Sc4InSnC2 (P-6m2) by r2SCAN -> elastic constant C33 198.2 GPa, elastic constant C44 56.73 GPa, Poisson's ratio (Hill average) 0.227, longitudinal speed of sound in a polycrystal 6.046 km/s, transverse speed of sound in a polycrystal 3.596 km/s, elastic Debye temperature 449.1 K
Nb5WCo4 (P4/mmm) by r2SCAN -> elastic constant C33 338.6 GPa, elastic constant C44 37.08 GPa, Poisson's ratio (Hill average) 0.407
V3MoC4 (P4/mmm) by r2SCAN (remark: doubtful) -> elastic constant C33 682.3 GPa
Ti4GaC2O (P-6m2) by PBEsol -> elastic constant C33 355.1 GPa, elastic constant C44 124.0 GPa, Poisson's ratio (Hill average) 0.207, longitudinal speed of sound in a polycrystal 8.236 km/s, transverse speed of sound in a polycrystal 5.007 km/s, elastic Debye temperature 729.4 K
Hf2NbMo3 (R-3m) by HSE06 -> elastic constant C33 305.7 GPa, elastic constant C44 64.85 GPa, Poisson's ratio (Hill average) 0.336, longitudinal speed of sound in a polycrystal 5.150 km/s, transverse speed of sound in a polycrystal 2.562 km/s, elastic Debye temperature 325.2 K
HfTaAl (P63/mmc) by PBEsol -> elastic constant C33 343.5 GPa, elastic constant C44 63.37 GPa, Poisson's ratio (Hill average) 0.280, longitudinal speed of sound in a polycrystal 4.624 km/s, transverse speed of sound in a polycrystal 2.556 km/s, elastic Debye temperature 324.4 K
Mg2TaS3 (P-3m1) by PBEsol -> elastic constant C33 161.6 GPa, elastic constant C44 76.40 GPa, Poisson's ratio (Hill average) 0.275, longitudinal speed of sound in a polycrystal 5.759 km/s, transverse speed of sound in a polycrystal 3.206 km/s, elastic Debye temperature 419.1 K
Zr4C2PSe (P-6m2), on the lattice of Ti4C2PSe by HSE06 -> elastic constant C33 652.9 GPa, elastic constant C44 311.3 GPa, Poisson's ratio (Hill average) 0.295, longitudinal speed of sound in a polycrystal 9.003 km/s, transverse speed of sound in a polycrystal 4.857 km/s, elastic Debye temperature 691.3 K
Ti5WV4 (P4/mmm), at 4 GPa by PBEsol -> elastic constant C33 210.9 GPa, elastic constant C44 25.08 GPa, Poisson's ratio (Hill average) 0.422, longitudinal speed of sound in a polycrystal 5.392 km/s, transverse speed of sound in a polycrystal 1.984 km/s, elastic Debye temperature 275.2 K
V4MoGe3 (I4/mcm) by r2SCAN -> elastic constant C33 343.1 GPa, elastic constant C44 93.71 GPa, Poisson's ratio (Hill average) 0.258, longitudinal speed of sound in a polycrystal 6.722 km/s, transverse speed of sound in a polycrystal 3.840 km/s, elastic Debye temperature 527.0 K
GaAl4N2As3 (I-4m2) by HSE06 -> elastic constant C33 146.1 GPa, elastic constant C44 67.32 GPa, Poisson's ratio (Hill average) 0.271, Vickers hardness (empirical estimate) 8.841 GPa, longitudinal speed of sound in a polycrystal 6.681 km/s, transverse speed of sound in a polycrystal 3.743 km/s
BaIrRh2In4 (R-3m) by HSE06 -> elastic constant C33 86.73 GPa, elastic constant C44 38.39 GPa, Poisson's ratio (Hill average) 0.260, longitudinal speed of sound in a polycrystal 3.757 km/s, transverse speed of sound in a polycrystal 2.139 km/s, elastic Debye temperature 250.4 K